Calculated properties

single Sr atom on suspended single-layer 1H-MoTe2 with one V_Te in the top face (transition-state structure for through-plane migration across the sheet) was studied in r2SCAN+rVV10, where its atom height above the monolayer mid-plane equals -2.49 Å, its QTAIM charge of Sr equals 1.40 e, its μ_Sr (Hirshfeld) equals 0.00 μ_B, its net spin moment equals 0.0 μ_B, its shortest strontium–tellurium distance equals 2.87 Å and its shortest strontium–molybdenum distance equals 3.62 Å.
Within r2SCAN+rVV10, one Nb atom on free-standing monolayer 1H-MoSe2 with a vacancy of one Mo and three of its Se neighbours (cut from the upper face) (at the transition state for passing through) is found to have an atom height above the monolayer mid-plane of 0.20 Å, a QTAIM charge of Nb of 1.21 e, a μ_Nb (Hirshfeld) of 0.14 μ_B, a net spin moment of 1 μ_B, a shortest niobium–selenium distance of 2.52 Å and a shortest niobium–molybdenum distance of 2.77 Å.
single Sr atom on freestanding GaS monolayer with one S vacancy in the top S layer (at its adsorption site for approach from above) was studied in r2SCAN+rVV10 (remark: this method missed its lab check), where its atom height above the monolayer mid-plane equals 3.74 Å.
Within r2SCAN+rVV10, single Sr atom on freestanding GaSe monolayer with one Se vacancy in the top Se layer (adsorption geometry, approach from the underside) (remark: this method missed its lab check) is found to have an atom height above the monolayer mid-plane of -4.22 Å.
unsupported single-layer h-BN containing one N monovacancy (V_N) with a single Cl atom on it (saddle-point configuration for permeation, upper denotes one of the optimized defect's two different faces) was studied in r2SCAN+rVV10, where its elevation above the sheet's mid-plane equals -0.21 Å, its QTAIM charge of Cl equals -0.85 e, its magnetic moment in the PAW sphere of Cl equals 0.04 μ_B, its nearest-neighbor distance from guest Cl to sheet B equals 1.75 Å, its maximum atomic displacement Δr_max within the membrane equals 1.39 Å and its distortion energy of the sheet equals 3.74 eV.